Computed values

We ran r2SCAN+rVV10 on α-Hg₃S₂Cl₂ and found that its elastic stiffness C11 is 31.2 GPa, its elastic stiffness C12 is 30.3 GPa and its elastic stiffness C44 is 11.2 GPa. When Pt₃Ir₃Zr₂ (#47) is calculated with r²SCAN, the elastic stiffness C11 is 420 GPa, the elastic stiffness C12 is 186 GPa, the elastic stiffness C13 is 194 GPa, the elastic stiffness C22 is 420 GPa, the elastic stiffness C23 is 195 GPa and the elastic stiffness C33 is 413 GPa. When C₁₂H₁₄BrCuN₂ (#2) is calculated with r2SCAN+rVV10, the elastic stiffness C44 is 8.8 GPa, the elastic stiffness C55 is 7.9 GPa, the elastic stiffness C66 is 4.4 GPa, the elastic stiffness C14 is -4.2 GPa, the elastic stiffness C15 is -1.3 GPa and the elastic stiffness C16 is 1.9 GPa. When Zr₃Te (#82) is calculated with r²SCAN, the elastic stiffness C11 is 166 GPa, the elastic stiffness C12 is 95.6 GPa, the elastic stiffness C13 is 72.3 GPa, the elastic stiffness C33 is 189 GPa, the elastic stiffness C44 is 36.2 GPa and the elastic stiffness C66 is 51.7 GPa. When C₃₀H₂₈B₂N₂O₄ (#2) is calculated with r2SCAN+rVV10, the elastic stiffness C11 is 15.4 GPa, the elastic stiffness C12 is 9.3 GPa, the elastic stiffness C13 is 12.0 GPa, the elastic stiffness C22 is 22.2 GPa, the elastic stiffness C23 is 10.9 GPa and the elastic stiffness C33 is 23.1 GPa. When Sr₃B₂S₆ (#15) is calculated with r²SCAN, the elastic stiffness C46 is -3.2 GPa. We ran r²SCAN on AlGaAu₂Sr (#129) and found that its elastic stiffness C11 is 128 GPa, its elastic stiffness C12 is 36.7 GPa, its elastic stiffness C13 is 69.0 GPa, its elastic stiffness C33 is 116 GPa, its elastic stiffness C44 is 35.0 GPa and its elastic stiffness C66 is 20.5 GPa. We ran r2SCAN+U on V₉NiO₁₅ (#2) and found that its elastic stiffness C44 is 84.2 GPa, its elastic stiffness C55 is 86.8 GPa, its elastic stiffness C66 is 90.8 GPa, its elastic stiffness C14 is -2.9 GPa, its elastic stiffness C15 is -3.6 GPa and its elastic stiffness C16 is -3.6 GPa. When Mn₃CrAs₄ (#10) is calculated with r²SCAN, the elastic stiffness C44 is 35.8 GPa, the elastic stiffness C55 is 60.8 GPa, the elastic stiffness C66 is 61.4 GPa, the elastic stiffness C15 is 0.5 GPa, the elastic stiffness C25 is 3.0 GPa and the elastic stiffness C35 is -3.4 GPa. When Co₅Fe₂ (#2) is calculated with r²SCAN, the elastic stiffness C45 is 24.2 GPa, the elastic stiffness C46 is -34.5 GPa and the elastic stiffness C56 is 0.5 GPa. When LaAuGa2 (Cmcm) is calculated with r²SCAN, the elastic stiffness C11 is 135 GPa, the elastic stiffness C12 is 67.8 GPa, the elastic stiffness C13 is 42.4 GPa, the elastic stiffness C22 is 133 GPa, the elastic stiffness C23 is 76.5 GPa and the elastic stiffness C33 is 154 GPa. We ran r²SCAN on AlAg₂La₂ (#12) and found that its elastic stiffness C46 is 5.8 GPa.